{"formula": "trigonal ordered Hf₀.₇₅Ti₀.₂₅S₂", "sg": "P-3m1", "case": "free-standing 2D crystal, 1 layer thick", "xc": "DFT-PBE", "ionization potential [eV]": 6.37}
{"formula": "rutile molybdenum(IV) oxide", "case": "(001) facet, d_slab = 6.7 Å", "xc": "DFT (LDA)", "WF [eV]": 4.23, "experimental value": "MoO2 (P21/c): work function 5.9 eV (photoemission spectroscopy)"}